Computed values

## tetragonal BiGa2Sb in P-4m2, P-4m2 ordering, 67% unlike pairs
DFT (r2SCAN) results
volume per atom: 30.4 Å³ per atom

## cubic CoBa2PO6 in Fm-3m
DFT-PBEsol results
volume per atom: 11.5 Å³ per atom

## rhombohedral Al7PAs2Sb4 in R3m, at p = 6 GPa
PET-MAD-S 1.6 (machine-learned potential) results
volume per atom: 24.0 Å³ per atom

## KUO3 in Pm-3m
DFT (r2SCAN) results
volume per atom: 15.9 Å³ per atom